DFT results

| crystal | symmetry | system | theory | remark | result |
|---|---|---|---|---|---|
| Cl-terminated m-HfO$_2$($\bar{1}$11) (9.2 Cl nm⁻²) | - | reaction HfBr2* + Cl* + HBr(g) → HfBr3* + HCl(g) at a top Hf atom (originally bonded to 4 O and 3 Cl), 1.31 nm² cell | HSE06-D3(BJ)//r2SCAN+rVV10 | not checked against measurements; includes the strain of a crowded layer; may include a rearrangement of the surface | reaction energy ΔE for taking up the ligand -0.03 eV |
| Be-Sn co-doped wurtzite AlN with 8.33% Be and 8.33% Sn on the cation sites | - | stress-free, one quasi-random Al40Be4Sn4N48 cell | LDA | the same calculation in r2SCAN+rVV10 missed its lab check | kt² 8.5 % |
| NiSi$_2$ | Fm$\bar{3}$m | unsupported (111) film with a thickness of 0.62 nm, made, 6 atomic layers, both faces Si-terminated and cut 0.78 Å above the next Ni layer, with 8 Cl atoms/nm² adsorbed in an ordered layer on the top face, 300 K, current along [10-1] | r²SCAN | not checked against measurements | width-normalized ballistic conductance at ΔE$_F$ = -0.2 eV 7.12 G₀/nm; width-normalized ballistic conductance at ΔE$_F$ = -0.1 eV 7.13 G₀/nm; width-normalized ballistic conductance at ΔE$_F$ = +0.1 eV 3.71 G₀/nm; width-normalized ballistic conductance at ΔE$_F$ = +0.2 eV 3.34 G₀/nm |
| Mo(C$_2$H$_4$) → Mo + C$_2$H$_4$ (gas phase) | - | - | ωB97M-V//ωB97X-D3(BJ) | not checked against measurements | bond dissociation energy (BDE) at 0 K 0.71 eV |
| perovskite-type SrTiO$_3$ in which barium replaces 1 of the strontium atoms in 4 formula units | - | (001) film at +3% biaxial strain, space group Pm, pseudocubic axes a ≤ b | PBEsol | not checked against measurements; for one orientation of the dopants | lattice parameter a 4.035 Å; lattice parameter b 4.035 Å; unit-cell edge length c 3.831 Å; cell volume per formula unit 62.39 Å^3; average inter-octahedral bond angle at the shared anions 169.2 deg |
| a-InGaZnO (In:Ga:Zn = 5:1:6) | - | In atom (bonded to 6 O; 3.76 Å from the defect) at an O vacancy holding one H (charge +1; as H on metal; the missing O was bonded to 1 In, 1 Ga and 1 Zn; nearest metals Ga at 1.8 Å, Zn at 2.0 Å, In at 2.5 Å, Zn at 3.3 Å and In at 3.8 Å) | r²SCAN | such values missed their lab check, which had only other elements; a learned potential made the glass; the sign means little, as η is near 1 | quadrupole coupling constant C_Q of ¹¹⁵In 181 MHz; electric-field-gradient (EFG) asymmetry η 0.92 |
| β-NiH | - | - | r2SCAN+rVV10//rev-vdW-DF2 | not checked against measurements | free energy of formation at 200 °C from solid nickel and H$_2$ gas at 1 bar, with harmonic phonons 0.091 eV atom⁻¹; free energy of formation at 300 °C from solid nickel and H$_2$ gas at 1 bar, with harmonic phonons 0.120 eV atom⁻¹; free energy of formation at 400 °C from solid nickel and H$_2$ gas at 1 bar, with harmonic phonons 0.148 eV atom⁻¹ |
| BCl$_3$ molecule adsorbed on an amorphous Si$_2$N$_2$O surface bearing 1.7 NH$_2$, 3.4 OH and 3.4 NH per square nanometer | - | coverage 0.85 per nm², intact | HSE06-D3//r2SCAN+rVV10 | not checked against measurements; one small patch, and a learned potential made the glass; the surface is metastable, as it has a lower form; a bond of the surface opens | adsorption energy E$_{ads}$ (negative = exothermic) -1.58 eV |